First-principles data

Calculations on PdAl2 (Fm-3m) (at 4 GPa) with DFT (LDA) yield a mean density of states in a window of roughly ±0.2 eV centred on EF of 0.373 states/eV per atom and an average Fermi velocity of 10.72 10⁵ m/s. With r²SCAN+D3(BJ), we obtain for TiSe5 (#63) (at a pressure of 1.5 GPa) a unit-cell edge length a of 3.539 Å, a b-axis lattice constant of 13.04 Å, a unit-cell parameter c of 12.01 Å, a crystallographic density Dx of 5.309 g cm⁻³, a mean nearest-neighbour distance of 2.485 Å and a shortest bond length from Se to its first coordination sphere of 2.332 Å. With MACE-MPA-0 (machine-learned potential), we obtain for Ru2Rh4Ni5 (#2) a lowest zone-center optical phonon frequency (negative if imaginary) of 108.6 cm-1. Calculations on Ga4Al3P4As3 (#160) with DFT (r2SCAN) yield a hole conductivity effective mass (directional harmonic mean) of 0.272 m₀. With DFT (PBEsol), we obtain for PbGeAs2 (#43) (remark: doubtful) a unit-cell parameter c of 8.930 Å. With LAK, we obtain for AuRhO2 (P63/mmc) a volume of 13.5 Å3/atom. Calculations on Pt10NiPd (#12) with DFT (PBEsol) yield a magnetic moment per atom of 0.03 μB/atom. With HISS+SOC, we obtain for HfPo (#194) a mean density of states in a window of roughly ±0.2 eV centred on EF of 0.216 states/eV per atom. Calculations on Ac2La4O8IBr (#139) with MACE-MPA-0+D3(BJ) (machine-learned potential) yield a formation energy of -3.41 eV/atom. With DFT (PBEsol), we obtain for Au6InAl (#123) (remark: without LO-TO splitting) a top zone-centre optical mode of 197 cm-1. With CHGNet 0.3.0 (machine-learned potential), we obtain for Mg2Zr2Mn (I4/mmm) (-1% uniaxial strain along [110]) an E(ε) − E(0) of 0.326 meV per atom and a tension-positive uniaxial stress of -0.496 GPa. With DFT (PBEsol), we obtain for VCu3 (#225) (remark: without LO-TO splitting) a top zone-centre optical mode of 264 cm-1. With DFT (PBEsol), we obtain for La2CoNiC (#123) a volume of 19.1 Å3/atom. Calculations on W3MoGe2Si6 (#6) (uniaxial strain ε = +3% along [010]) with AM05 yield a mean density of states in a window of roughly ±0.4 eV centred on EF of 0.161 states/eV per atom. With GFN1-xTB (tight binding), we obtain for In3Ga2N4As (I-4m2) a volume of 16.9 Å3/atom. With DFT (PBEsol), we obtain for BaIn4GeSi2 (#123) a bulk modulus K of 48 GPa. Calculations on UAu4Al (F-43m) with DFT (r2SCAN) yield a mean density of states in a window of roughly ±0.2 eV centred on EF of 1.273 states/eV per atom, a spin polarization ratio near the Fermi energy of 87.72 % and a max. atomic spin moment ms of 2.721 μB. Calculations on Zr3Pt2Si4 (#12) (-0.75% biaxial strain parallel to (010)) with revTPSS yield a computed energy band gap of 0.00 eV. With PBEsol+D3(BJ), we obtain for SO2 (Aea2) (at 6 GPa) a hole conductivity effective mass (directional harmonic mean) of 1.386 m₀. With DFT (r2SCAN), we obtain for Ag3Cu3Sn2 (#160) (at a pressure of 3 GPa) a unit-cell edge length a of 4.495 Å, a unit-cell parameter c of 22.08 Å, a crystallographic density Dx of 9.693 g cm⁻³, a mean nearest-neighbour distance of 2.701 Å, a shortest bond length from Ag to its first coordination sphere of 2.651 Å and a distance from Ag to its farthest first-shell neighbor of 3.304 Å. With hybrid DFT (HSE06), we obtain for TiMoInC (#186) a volume of 14.5 Å3/atom. With DFT (r2SCAN), we obtain for La3Pt3InGaSn (#6) (-4.5% biaxial strain parallel to (100)) a mean density of states in a window of roughly ±0.2 eV centred on EF of 0.516 states/eV per atom, an E(ε) − E(0) of 50.15 meV per atom and a mean in-plane normal stress in the tension-positive convention of -8.024 GPa. Calculations on Hf4Fe3Pt (#47) with DFT (PBEsol) yield a magnetic moment per atom of 0.20 μB/atom. With PET-OMAD-S (machine-learned potential), we obtain for V9Nb2 (#12) a volume of 13.8 Å3/atom.